Simulation summary

Calculations on the band of the rock of NH2 bonded to Si (the 2nd highest in wavenumber of 3 such; one mode per cell) at the reacting site before the step N-H* + N-Hf(NH2)3* → (N)2Hf(NH2)2* + NH3 (earlier: HfCl4 binds at N-H and loses Cl as HCl, then NH3 replaces the grafted group's Cl with NH2, releasing HCl (three times)) on β-Si3N4(0001) with NH2 and NH coverages of 6.0 and 6.0 nm⁻² (slab model with a cell area of 1.5 nm²) with r2SCAN+rVV10 yield an assigned motion's contribution to the vibrational band of 66 %.